{"compound": "Sr₄PtO₆", "space_group": "R-3c", "system": "electrons", "method": "HSE06+SOC", "maximum PF/τ at room temperature [×10¹⁰ W/(m K² s)]": 24, "maximum PF/τ at 600 K [×10¹⁰ W/(m K² s)]": 31, "maximum PF/τ at 900 K [×10¹⁰ W/(m K² s)]": 31}
{"compound": "BeSiAsP", "space_group": "I2₁2₁2₁", "system": "holes", "method": "HSE06+SOC", "maximum power factor divided by relaxation time at room temperature with a Seebeck coefficient magnitude of at least 100 μV/K [×10¹⁰ W/(m K² s)]": 10}
{"compound": "Cu₂CdSnSeS₃", "space_group": "Cm", "system": "holes", "method": "r2SCAN+SOC", "remark": "The undoped crystal's own electrons and holes change the coefficient by 10 μV/K or more up to 10¹⁸ per cm³ at 300 K, up to 10¹⁹ at 600 K and up to 10²⁰ at 900 K, and the second set's often at heavier doping and lower temperature too. Those values, of which some even have their sign reversed, hang on the gap, and on giving electrons and holes the same relaxation time. r2SCAN usually makes a gap too narrow. HSE06 gives these bands a gap of 0.97 eV", "maximum PF/τ at room temperature [×10¹⁰ W/(m K² s)]": 16, "maximum PF/τ at 600 K [×10¹⁰ W/(m K² s)]": 43, "maximum PF/τ at 900 K [×10¹⁰ W/(m K² s)]": 69}
{"compound": "YBS3", "space_group": "P21/c", "system": "holes", "method": "HSE06+SOC", "maximum PF/τ at room temperature [×10¹⁰ W/(m K² s)]": 10, "maximum PF/τ at 600 K [×10¹⁰ W/(m K² s)]": 25, "maximum PF/τ at 900 K [×10¹⁰ W/(m K² s)]": 33}
{"compound": "Na₁₄Cd₂O₉", "space_group": "P-3", "system": "electrons", "method": "HSE06+SOC", "maximum PF/τ at room temperature [×10¹⁰ W/(m K² s)]": 2.5, "maximum PF/τ at 600 K [×10¹⁰ W/(m K² s)]": 7.0, "maximum PF/τ at 900 K [×10¹⁰ W/(m K² s)]": 13}
{"compound": "Ag₂Al₂Se₃S", "space_group": "C2", "system": "holes", "method": "r2SCAN+SOC", "maximum PF/τ at room temperature [×10¹⁰ W/(m K² s)]": 22, "maximum PF/τ at 600 K [×10¹⁰ W/(m K² s)]": 34, "maximum PF/τ at 900 K [×10¹⁰ W/(m K² s)]": 37}
{"compound": "CaCd₂As₂", "space_group": "P-3m1", "system": "electrons", "method": "r2SCAN+SOC", "remark": "The undoped crystal's own electrons and holes change the coefficient by 10 μV/K or more up to 10¹⁸ per cm³ at 900 K, and the second set's often at heavier doping and lower temperature too. Those values hang on the gap, and on giving electrons and holes the same relaxation time. r2SCAN usually makes a gap too narrow. HSE06 gives these bands a gap of 0.87 eV", "maximum PF/τ at room temperature [×10¹⁰ W/(m K² s)]": 3.0, "maximum PF/τ at 600 K [×10¹⁰ W/(m K² s)]": 11, "maximum PF/τ at 900 K [×10¹⁰ W/(m K² s)]": 31}
{"compound": "Cu₂HgSiTe₃S", "space_group": "Cm", "system": "electrons", "method": "HSE06+SOC", "maximum PF/τ at room temperature [×10¹⁰ W/(m K² s)]": 2.8, "maximum PF/τ at 600 K [×10¹⁰ W/(m K² s)]": 11, "maximum PF/τ at 900 K [×10¹⁰ W/(m K² s)]": 23}
{"compound": "RhAsS", "space_group": "Pca2₁", "system": "holes", "method": "HSE06+SOC", "maximum PF/τ at room temperature [×10¹⁰ W/(m K² s)]": 27, "maximum PF/τ at 600 K [×10¹⁰ W/(m K² s)]": 61, "maximum PF/τ at 900 K [×10¹⁰ W/(m K² s)]": 94}
{"compound": "Mg2CdZnO4", "space_group": "I-42m", "system": "holes", "method": "r2SCAN+SOC", "maximum PF/τ at room temperature [×10¹⁰ W/(m K² s)]": 16, "maximum PF/τ at 600 K [×10¹⁰ W/(m K² s)]": 37, "maximum PF/τ at 900 K [×10¹⁰ W/(m K² s)]": 46}
{"compound": "SrGa₂Te₄", "space_group": "Cccm", "system": "holes", "method": "HSE06+SOC", "maximum PF/τ at room temperature [×10¹⁰ W/(m K² s)]": 5.3, "maximum PF/τ at 600 K [×10¹⁰ W/(m K² s)]": 16, "maximum PF/τ at 900 K [×10¹⁰ W/(m K² s)]": 29}
{"compound": "CaBiO₃", "space_group": "R3", "system": "electrons", "method": "HSE06+SOC", "remark": "The electrons are so heavy that they may hop rather than move in bands, which the calculation assumes", "maximum PF/τ at room temperature [×10¹⁰ W/(m K² s)]": 15, "maximum PF/τ at 600 K [×10¹⁰ W/(m K² s)]": 15, "maximum PF/τ at 900 K [×10¹⁰ W/(m K² s)]": 13}
{"compound": "AgAlGeTe₄", "space_group": "I-4", "system": "electrons", "method": "r2SCAN+SOC", "remark": "The undoped crystal's own electrons and holes change the coefficient by 10 μV/K or more up to 10¹⁸ per cm³ at 600 K and up to 10¹⁹ at 900 K, and the second set's often at heavier doping and lower temperature too. Those values hang on the gap, and on giving electrons and holes the same relaxation time. r2SCAN usually makes a gap too narrow. HSE06 gives these bands a gap of 0.88 eV", "maximum PF/τ at room temperature [×10¹⁰ W/(m K² s)]": 3.2, "maximum PF/τ at 600 K [×10¹⁰ W/(m K² s)]": 9.5, "maximum PF/τ at 900 K [×10¹⁰ W/(m K² s)]": 15}
{"compound": "SbAsSe₃", "space_group": "P2₁/m", "system": "electrons", "method": "r2SCAN+SOC", "remark": "The undoped crystal's own electrons and holes change the coefficient by 10 μV/K or more up to 10¹⁹ per cm³ at 600 K and up to 10²⁰ at 900 K, and the second set's often at heavier doping and lower temperature too. Those values hang on the gap, and on giving electrons and holes the same relaxation time. r2SCAN usually makes a gap too narrow. HSE06 gives these bands a gap of 0.54 eV", "maximum power factor divided by relaxation time at room temperature with a Seebeck coefficient magnitude of at least 100 μV/K [×10¹⁰ W/(m K² s)]": 9.6}
{"compound": "Zn(NO3)2·2H2O", "space_group": "P21/c", "system": "holes", "method": "HSE06+SOC", "maximum PF/τ at room temperature [×10¹⁰ W/(m K² s)]": 7.0, "maximum PF/τ at 600 K [×10¹⁰ W/(m K² s)]": 11, "maximum PF/τ at 900 K [×10¹⁰ W/(m K² s)]": 12}
{"compound": "Sr(BF₄)₂", "space_group": "P-3m1", "system": "electrons", "method": "HSE06+SOC", "maximum PF/τ at room temperature [×10¹⁰ W/(m K² s)]": 3.5, "maximum PF/τ at 600 K [×10¹⁰ W/(m K² s)]": 9.6, "maximum PF/τ at 900 K [×10¹⁰ W/(m K² s)]": 17}